Computed values

With r2SCAN, we obtain for triclinic AgGaSiO₅ (#1) a largest atomic moment of 0.57 μB, a magnetisation of 0.00 T, a size of the spin polarisation at Fermi level of 68 % and a lead of parallel spins over the best other order of -12 meV per magnetic atom.
With r²SCAN+U, we obtain for rhombohedral InCrO₂ (#166) a net magnetic moment of 0.00 μB/atom.
Calculations on AlPO4 (Fddd) with HSE06 yield a computed least direct gap of 7.41 eV.
With r2SCAN, we obtain for monoclinic Ba₆Hf₃TaMoTcO₁₈ (#6) an energy above competing phases of 23 meV/atom.
Calculations on Sn2Si (C2/c) with r2SCAN yield a density of 4.84 g/cm³, an energy above competing phases of 54 meV/atom, a cohesive energy of 3.68 eV/atom and a states at Fermi level of 0.00 per eV per atom.
With r2SCAN, we obtain for MnZrO3 (R3c) a largest altermagnetic splitting of 0.05 eV, a mean altermagnetic splitting of 0.009 eV and a lead of the best altermagnetic order over the best other of 10.5 meV per magnetic atom.
Calculations on orthorhombic FeBe₂B₂ (#58) with r2SCAN yield a bulk modulus of 177 GPa.
Calculations on monoclinic MgGe₂Bi₂ (#12) with r²SCAN+rVV10 yield a density of 6.98 g/cm³, an energy above competing phases of 85 meV/atom, a cohesive energy of 3.03 eV/atom and a states at Fermi level of 0.20 per eV per atom.
Calculations on monoclinic Cu₂AgIn₃ (#8) with r2SCAN yield a density of 8.39 g/cm³, an energy above competing phases of 21 meV/atom, a cohesive energy of 3.02 eV/atom and a states at Fermi level of 0.31 per eV per atom.
Calculations on Ba4Sr2Ir3Ta3O18 (P-3m1) with r2SCAN yield a bulk modulus of 191 GPa.
With r²SCAN+rVV10, we obtain for monoclinic Co₂NBr (#5) a largest atomic moment of 1.92 μB, a magnetisation of 0.00 T and a lead of parallel spins over the best other order of -179 meV per magnetic atom.
Calculations on orthorhombic SrPbO3 (Pnma) with r²SCAN+rVV10 yield a density of 7.80 g/cm³, an energy above competing phases of -36 meV/atom and a cohesive energy of 4.72 eV/atom. In experiments on it, the density is 7.79 g/cm³ (orthorhombic distorted perovskite).
Calculations on monoclinic CrNbRuSe₆ (#7) with r²SCAN+rVV10 yield a formation energy of -0.71 eV/atom.
With r2SCAN, we obtain for VRe2Mn (Fm-3m) a net magnetic moment of 0.56 μB/atom.
With r2SCAN, we obtain for tetragonal Ba₂Ca₂Sb₂O (#139) a volume of 30.5 Å³/atom.
With r²SCAN+rVV10, we obtain for KFe2Se3 (Cmcm) a volume of 25.0 Å³/atom.
Calculations on a (011̄2) slab of trigonal Sc₄MnCo₆Si (#164) with r²SCAN+rVV10 yield a surface energy of 2.18 J/m2.
Calculations on Cu3ScIr2O6 (P63/mcm) with r2SCAN yield a volume of 12.1 Å³/atom.
Calculations on rhombohedral NiMnO₃ (#161) with r2SCAN yield a density of 5.81 g/cm³, an energy above competing phases of 67 meV/atom and a cohesive energy of 4.96 eV/atom.
With r2SCAN, we obtain for hexagonal ScMnSi (#189) a computed band gap of 0.00 eV.
With r²SCAN+rVV10, we obtain for orthorhombic BiIr₂O₇ (#44) a formation energy of -0.83 eV/atom.
Calculations on rhombohedral YInSe₂ (#166) with r²SCAN+rVV10 yield a formation energy of -1.50 eV/atom.
Calculations on a (011̄4) slab of trigonal Fe₂Pd₃CuAl₆ (#164) with r2SCAN yield a work function of 4.75 eV.
Calculations on the (01-12) surface of KNaTi2Te4 (P-3m1) with r2SCAN yield an ionization energy of 3.89 eV.